Computed values

Cl2KNa (P4/mmm) by GGA-PBE → E_form -1.9 eV atom⁻¹
CaGe3Se2S2 (P4/mmm) by GGA-PBEsol → E_form -0.7 eV atom⁻¹
Ag2O6SnW (R-3) by r²SCAN → E_form -1.5 eV atom⁻¹
AlGaNP (Pmm2) by r²SCAN → E_form -0.6 eV atom⁻¹
W2S3Se (Pm) by PET-MAD-S 1.6 (machine-learned potential) (remark: doubtful: it includes the strain energy of another functional's geometry) → E_form -0.8 eV atom⁻¹
Pb3Hf2S7 (I4/mmm) by GGA-PBEsol → E_form -0.9 eV atom⁻¹
PbSi5 (P3m1) by SevenNet-0 (machine-learned potential) (remark: doubtful: it relaxed to a cell whose proportions differ from the given one's by over 8%) → E_form 0.3 eV atom⁻¹
BaCaHf2O6 (P4/mmm) by r²SCAN (remark: doubtful: it includes the strain energy of another functional's geometry) → E_form -3.6 eV atom⁻¹
SiW (P-6m2) by PET-OMat-S (machine-learned potential) → E_form -0.1 eV atom⁻¹
CrFeGaZn (P4mm) by PBE+rVV10L → E_form 0.1 eV atom⁻¹
BiLi2NbO6 (R3) by r²SCAN (remark: doubtful: it includes the strain energy of another functional's geometry) → E_form -2.1 eV atom⁻¹
GaHf5Sn3 (P6_3/mcm) by PET-OMat-S (machine-learned potential) → E_form -0.5 eV atom⁻¹